First-principles data

Ta<sub>5</sub>O<sub>12</sub> in C2 by CHGNet 0.3.0 (machine-learned potential) (remark: doubtful: it relaxed to a cell whose proportions differ from the given one's by over 8%; without LO-TO splitting) -> highest zone-center phonon frequency 793 cm-1
Hg<sub>2</sub>SeTe in R-3m by PW91 (remark: doubtful: it includes the strain energy of another functional's geometry) -> formation energy -0.03 eV/atom